{"compound": "one HF molecule on suspended single-layer h-BN with a tetravacancy (one N plus its three neighbors) whose 6 edge atoms are substituted with O", "method": "r2SCAN+rVV10", "remark": "r2SCAN+rVV10 missed its lab check on the few such cases measured", "energy relative to the free gas (at the transition state for passing through) [eV]": 0.047, "adsorption energy (in its physisorption well, negative if bound) [eV]": -0.470, "barrier to pass through the sheet from its physisorption well [eV]": 0.51}
{"compound": "single N₂ molecule on freestanding graphene with a pore formed by removing two fused rings (ten carbons) and capping each of the 8 edge atoms with one H", "method": "r2SCAN+rVV10", "remark": "r2SCAN+rVV10 missed its lab check on the few such cases measured", "energy relative to the free gas (at the transition state for passing through) [eV]": 0.237, "adsorption energy (in its physisorption well, negative if bound) [eV]": -0.125, "barrier to pass through the sheet from its physisorption well [eV]": 0.36}